* ScPdCuNi3 (R3m): DFT-LDA D(E) averaged from about 0.4 eV below to about 0.4 eV above E_F 1.228 states/eV per atom
* B-tantala, (001) face, film thickness 13.4 Å: PET-OMAD-S (machine-learned potential) specific surface energy 1.7 J m⁻²
* Pt3TeS5 (Cm): HSE06+D3(BJ) (remark: doubtful: it includes the strain energy of another functional's geometry) formation enthalpy -0.5 eV/atom
* Rb3AuBr2 (Immm): r²SCAN calculated electronic band gap 3.7 eV
* Co4Ni5 (I4/mmm), (001) face, film thickness 6.9 Å: r2SCAN+rVV10 (remark: doubtful: it includes the strain energy of another functional's geometry) specific surface energy 2.8 J m⁻²
* Cu4Sb4SeS3Te4 (Pm): rev-vdW-DF2 formation enthalpy -0.1 eV/atom
* lithia (P4_2/mnm), (001) face, film thickness 4.6 Å: SCAN ionization energy 4.9 eV
* NiAl (P-3m1), neutral Ni vacancy (next to 12 Ni), 54-atom cell: TASK D(E) averaged from about 0.4 eV below to about 0.4 eV above E_F 0.776 states/eV per atom, spin polarization around the Fermi energy -49.26 %, net spin magnetization integrated over the cell 11.5 μ_B, max. atomic spin moment m_s 0.819 μ_B
* ScTiN (Pnma), (010) surface, 9.4 Å film: r²SCAN work function 3.0 eV
* Zr4AsN3 (Pm-3m): GGA-PBEsol (remark: doubtful: the cell and its end members may not have kept one structure) alloy formation enthalpy from the Fm-3m parent compounds ZrN and ZrAs 507.7 meV atom⁻¹
* Hf4Te3SeH4I4 (R3m): r2SCAN+D3(BJ) directionally averaged hole effective mass (harmonic mean) 0.622 m_0, alloy formation enthalpy from the R3m parent compounds HfTeHI and HfSeHI 1.864 meV atom⁻¹
* V2Ru (P-3m1), (11-20) surface, 10.3 Å film: HSE12s calculated electronic band gap 0.0 eV
* RuZn2Si (P63/mmc), (10-10) surface, 6.9 Å film: r²SCAN mean distance to the closest neighbouring atom 2.399 Å, film thickness measured between the outermost atomic centers 5.434 Å, closest atom–atom distance 2.284 Å
* Co3Ni5 (P2/m), neutral Ni vacancy (site 3 of 3), supercell of 32 atoms: GGA-PBEsol D(E) averaged from about 0.4 eV below to about 0.4 eV above E_F 1.195 states/eV per atom, spin polarization around the Fermi energy -65.94 %, net spin magnetization integrated over the cell 32.48 μ_B, max. atomic spin moment m_s 1.774 μ_B
* chromium sulfide chloride (Pmmn), nanosheet, 1L: vdW-DF magnetic moment 1.0 μ_B/atom
* B2 RuAl (Pm-3m), Ta substituting for Ru, 1 in 16: rev-vdW-DF2 D(E) averaged from about 0.4 eV below to about 0.4 eV above E_F 0.607 states/eV per atom